MgZn2O3 [Cc], uniaxially strained by -3% along [001] | DFT (PBEsol) | orientationally averaged effective hole mass (harmonic average): 0.753 m_0 | E_strain: 3.931 meV/atom | uniaxial stress (tension positive): -3.363 GPa